{"formula": "zinc-blende GaSb", "sg": "F-43m", "case": "Mn on Ga's site, charge -1, 5 unpaired electrons, no free-carrier scattering, 1e20 defects/cm³", "xc": "PBEsol (partly with r²SCAN force constants) + T-matrix and Boltzmann transport", "remark": "the same calculation in r2SCAN missed its lab check on dopants that give free carriers; the defect's scattering is probably a little low; leaves out scattering by the defect's spin or reorientation; the host's gap nearly or wholly closes in this functional", "phonon thermal conductivity k_ph at 300 K for a Casimir length of 20 nm [W/m-K]": 3.40, "phonon thermal conductivity k_ph at 300 K for a Casimir length of 100 nm [W/m-K]": 6.52, "phonon thermal conductivity k_ph at 300 K for a Casimir length of 1000 nm [W/m-K]": 11.4}
{"formula": "HfO2 + 18.8 at.% Tb (cation basis), orthorhombic Pbca, antipolar, with 4.69% of O sites empty to balance the dopant charge", "case": "σ = 0, single SQS configuration, Hf26Tb6O61", "xc": "DFT (PBEsol)", "remark": "not checked against measurements; a more distorted form of the stress-free antipolar phase is lower", "smallest pseudocubic lattice constant [Å]": 5.078, "intermediate-length cell edge in the pseudocubic setting [Å]": 5.124, "maximum pseudocubic lattice parameter [Å]": 5.247}
{"formula": "pristine (0001) facet of h-La2O3", "case": "ligand transfer O* + Hacac → O-H* + acac*, which hands acac to a top La atom (originally bonded to 6 O), 1.20 nm^2 surface supercell", "xc": "r²SCAN+rVV10", "interatomic O-La distance in the activated complex (bond made by the reaction) [Å]": 2.55, "interatomic H-O distance in the activated complex (bond made by the reaction) [Å]": 1.72, "H-O separation at the saddle point (bond broken in the reaction) [Å]": 1.02, "lower limit of the imaginary vibrational frequency at the transition state [cm^-1]": 84}
{"formula": "hydroxylated monoclinic HfO2(001), with 7.6 bridging OH per nm², after adding 7.6 HF per nm²", "case": "one impact of a neutral 25 eV Ar atom, incident along the normal, aimed at a point 0.1 Å from the highest Hf atom, on a line that passes 0.70 Å from F at the top and 1.99 Å from H at the top, slab at 0 K, depths below the host's highest atom, negative above it", "xc": "r²SCAN molecular dynamics", "remark": "one trajectory, not a mean", "nearest-neighbor distance of the projectile at t = 1.2 fs [Å]": 3.23, "nearest-neighbor distance of the projectile at t = 7.1 fs [Å]": 2.60, "nearest-neighbor distance of the projectile at t = 13 fs [Å]": 2.01, "nearest-neighbor distance of the projectile at t = 20.4 fs [Å]": 1.61, "nearest-neighbor distance of the projectile at t = 29.8 fs [Å]": 2.04, "nearest-neighbor distance of the projectile at t = 49.4 fs [Å]": 2.17}
{"formula": "4H-SiC", "sg": "P63mc", "case": "Mg on Si's site next to Sc on Si's site, 4H polytype, charge 0, spin 3/2, on the hexagonal site of Si and the quasi-cubic site of Si, about Cs symmetry, nucleus: Sc with 4 C at 2.10 to 2.15 Å, part of the defect, 2.1 Å from the atom with the most spin", "xc": "PBEsol on HSE06 geometries", "remark": "not checked against measurements; the ground state is unsure", "⁴⁵Sc quadrupolar coupling constant C_Q [MHz]": 8.53}
{"formula": "amorphous 1:1:2 indium-gallium-zinc oxide", "case": "Zn atom (neighbours O at 1.97, 1.98, 2.01 and 2.02 Å; nearest metal Zn at 2.89 Å; 5.1 Å from the defect) at an O vacancy with one H 2.2 Å away (charge 0; as H on metal; the missing O was bonded to 2 Ga and 1 Zn; the metals nearest to the vacant site are Ga at 1.9 Å, Zn at 2.5 Å, Ga at 2.7 Å, Zn at 3.1 Å and Zn at 3.2 Å)", "xc": "LAK on r²SCAN geometries", "remark": "a learned potential made the glass; this form is never the stable one in HSE06", "integrated s spin density within the atom's PAW sphere [electrons]": 0.004, "p-electron spin moment of the atom within its PAW sphere [electrons]": 0.003, "atomic d spin population ρ_d within the PAW radius [electrons]": 0.002}
{"formula": "2H-WS2 (space group P63/mmc) with Os replacing 4.17% of the W atoms (7.7×10²⁰ cm⁻³)", "case": "bulk layered material, dopants in the neutral charge state, periodically repeated, pristine-host r2SCAN+rVV10 cell, C2v (mm2) point symmetry at the dopant site, without SOC", "xc": "TASK on r²SCAN+rVV10 geometries", "remark": "not checked against measurements", "computed centroid of the second-lowest in-gap impurity band, measured from the valence band maximum [eV]": 1.40, "computed bottom of the second-lowest impurity band in the gap above the valence band edge [eV]": 1.16, "computed top of the second-lowest impurity band in the gap above the valence band edge [eV]": 1.50, "fraction of states filled in the second-lowest impurity band in the band gap [%]": 0.0, "Os-projected weight of the second-lowest impurity band within the bandgap [%]": 27, "Os neighbor projection of the second-lowest in-gap impurity band [%]": 13}
{"formula": "AlN", "case": "Hf incorporated on the Al sublattice next to a missing Al atom, charge -1, spin 1/2, about C1 symmetry, nucleus: Al with 4 N at 1.87 to 1.89 Å, 1.87 Å from the atom with the most spin", "xc": "PBEsol on HSE06 geometries", "net spin within the atom's Voronoi cell [electrons]": 0.004}
{"formula": "gaseous Al(NMe2)3", "case": "name: tris(dimethylamido)aluminium", "xc": "binary-encounter-Bethe (BEB) theory on Hartree-Fock orbitals with an ωB97M-V threshold", "remark": "this method missed its lab check", "peak total electron-impact ionisation cross-section [Å²]": 26.4}
{"formula": "a-Ga-Zn-O (cation ratio Ga:Zn = 5:1)", "case": "O atom (bonded to 3 Ga; 1.63 Å from the defect) at an O vacancy with two H 2.7 and 4.2 Å away (charge +2; as one H on metal and a hydroxyl; the missing O was bonded to 3 Ga; the metals nearest to the vacant site are Ga at 2.0 Å, Ga at 2.1 Å, Ga at 2.4 Å, Ga at 2.8 Å and Ga at 3.4 Å)", "xc": "LAK on r²SCAN geometries", "remark": "such values missed their lab check; a learned potential made the glass", "¹⁷O quadrupole coupling constant (C_Q) [MHz]": 5.83}
{"formula": "monoclinic ZrO2(-111) hydroxylated to 4.5 bridged OH groups/nm²", "case": "Ru atom (bonded to 8 C) of intact adsorbed RuCpEt(CO)2, adsorbate coverage of 0.75 per nm²", "xc": "PBEsol ΔSCF on r²SCAN+rVV10 geometries", "remark": "not checked against measurements; less sure for a transition metal in a compound", "core-level Ru 3d5/2 binding-energy shift (relative to Ru bonded to 8 C in gaseous RuCpEt(CO)2) [eV]": -0.25}
{"formula": "Al_5/SiO2(101) (α-cristobalite, 2.4 OSiMe3 nm⁻², 2.4 OH nm⁻²)", "case": "most stable structure located, not reacted with the substrate", "xc": "rev-vdW-DF2", "remark": "the same calculation in r2SCAN+rVV10 missed its lab check; may include a change of the surface itself; an atom lies within the surface; includes the cost of raising sunken adatoms to the surface; rests on an intact structure that is metastable against reacting with the surface", "island binding energy per atom with respect to well-separated adatoms (> 0 if bound) [eV]": 1.06, "detachment energy of one atom to an isolated adatom [eV]": 1.62}
{"formula": "GaP (110) surface, no adsorbates", "case": "etch step CH3Cl(g) → CH3 (on 1 P) + Cl (on 1 Ga) (CH3Cl breaking its C-Cl bond), 1.25 nm^2 surface supercell", "xc": "RPBE//r²SCAN+rVV10", "remark": "not checked against measurements", "E(TS) − E(adsorbed state) [eV]": 0.83, "transition state energy with respect to the separated reactants [eV]": 0.89, "E_a,rev [eV]": 1.91, "overall activation energy, taken as the largest climb from any state to a later one [eV]": 0.89}
{"formula": "a-In-Zn-O (cation ratio In:Zn = 2:1)", "case": "O atom (neighbours Zn at 1.90 Å (which has 4 O), Zn at 1.93 Å (4 O), Zn at 1.97 Å (3 O), Zn at 1.98 Å (4 O); 2.95 Å from the defect) at interstitial H (charge -1; as H on metal; nearest metals Zn at 1.6 Å, Zn at 1.8 Å, Zn at 2.9 Å, In at 2.9 Å and In at 3.1 Å)", "xc": "r2SCAN meta-GGA", "remark": "such values missed their lab check; a learned potential made the glass; usually not the lowest form at this charge", "¹⁷O quadrupole coupling constant (C_Q) [MHz]": 1.13, "electric field gradient asymmetry parameter": 0.49}
{"formula": "Si2Ti", "sg": "Fddd", "case": "Bi incorporated on the Si sublattice, element-rich limits at μ_i = μ_i(pure element) or where a vacancy formation energy reaches zero, other compounds neglected", "xc": "optB86b-vdW on r²SCAN geometries", "remark": "not checked against measurements", "dissolution energy of Bi from bulk Bi (Ti-rich) [eV]": 1.44, "dissolution energy of Bi from bulk Bi (Si-rich) [eV]": 2.26}
{"formula": "an As vacancy with added H near the interface of Al2O3 on In-terminated InAs(001)", "case": "2.0 Å into the InAs from interface 1, the upper cation-terminated (001) face of InAs against Al2O3", "xc": "r2SCAN meta-GGA", "remark": "one site in one model; one charge is only metastable; the passivant doesn't stay bonded at the defect; includes a wider rearrangement of the stack; its depth differs with its charge; the same calculation in HSE06 missed its lab check", "(+2/-2) charge transition level above the VBM of InAs [eV]": 0.24, "(-1/-2) charge transition level above the VBM of InAs [eV]": -0.56}